A Ga atom (bonded to 4 O at 1.82 to 1.92 Å) in amorphous In-Ga oxide (In:Ga = 3:1) (defect-free, quenched sample 5) was studied in r2SCAN with semicore states (remark: such values missed their lab check; a learned potential made the glass), where its ⁷¹Ga quadrupolar coupling constant C_Q equals 23.3 MHz. Substitutional sulfur in Nb (space group Im$\bar{3}$m) was studied in RPBE (remark: the same calculation in PBEsol missed its lab check), where its lowest eigenvalue of the elastic dipole tensor (positive for lattice expansion) equals -5.4 eV, its intermediate principal elastic dipole component (sign convention: positive = expansive) equals -5.4 eV and its elastic dipole tensor, max. principal value (> 0 for expansion) equals -0.6 eV. Within r2SCAN, an undercoordinated C site (three Si neighbors, one dangling bond) to which O has been added near the boundary between SiO$_2$ and the polar planes of 4H-SiC (1.0 Å into the 4H-SiC from interface 2, the C face, (000-1), of 4H-SiC against SiO2) (remark: one site in one model; the site was built around H, so may be tight; a lower structure may be missing; not checked against measurements) is found to have an energy required to remove the O atom to a free neutral atom at fixed defect charge 0 of 3.87 eV, an E$_b$(O) (free-atom reference, E$_F$ = E$_V$ of 4H-SiC, positive if bound) of 4.22 eV and an O binding energy relative to the gas-phase atom (positive when bound, E$_F$ midway between the VBM and CBM of 4H-SiC) of 3.87 eV. Within r2SCAN, an O atom (of a hydroxyl; neighbours Ga at 1.88 Å (which has 4 O), Ga at 1.90 Å (4 O); H at 1.003 Å; 1.0 Å from the defect) at interstitial H (charge +1; as a hydroxyl; nearest metals Ga at 2.4 Å, Ga at 2.5 Å, Zn at 2.8 Å, Zn at 2.8 Å and Ga at 3.0 Å) in a-GaZnO (Ga:Zn = 1:1) (remark: such values missed their lab check; a learned potential made the glass) is found to have a ¹⁷O quadrupole coupling constant (C_Q) of 7.37 MHz and a quadrupole asymmetry parameter η of 0.35. Within RPBE//r2SCAN+rVV10, the reaction SiH2* → SiH* + H* (further dissociation; following SiH4 → SiH3* + H* and then SiH3* → SiH2* + H*; the grafted Si is bonded to four W of the surface) on bare W(110) surface (1.13 nm² cell) (remark: not checked against measurements) is found to have a forward activation energy of 0.03 eV and a reverse reaction barrier of 0.39 eV. Within RPBE, an isolated Bi adatom on Al(110) (remark: the same calculation in r2SCAN+rVV10 missed its lab check on metal adatoms) is found to have a ΔE$_{ads}$ from the free atom (negative = exothermic) of -2.931 eV. Within rev-vdW-DF2//r2SCAN+rVV10, the reaction H(g) → H(surface) on initially bare 4H-SiC(11-20), after adsorbing 11.2 H per nm² (1.07 nm² cell) (remark: r2SCAN+rVV10 missed its lab check on metals) is found to have an average reaction energy from zero to this coverage of -3.64 eV. the reaction Al(CH3CH(CH2)CH3)2(Me-amd)* → Al(CH3CH(CH2)CH3)2* + Me-amd* on Al/Cu-terminated η2-CuAl(001) (axes b < c < a) (Me-amd: N,N'-dimethylacetamidinate) was studied in RPBE//rev-vdW-DF2 (remark: no saddle, as the path falls straight to the products; the top lies below the separated reactants or products), where its E$_{max}$ of the proposed path vs. gas-phase reactant equals 0.05 eV.